DFT results

PtIr in Pmmn was studied in HSE06, where its electronic density of states near the Fermi level (within about 0.2 eV) equals 0.700 states/eV per atom and its Fermi velocity averaged over the Fermi surface equals 6.181 10⁵ m/s.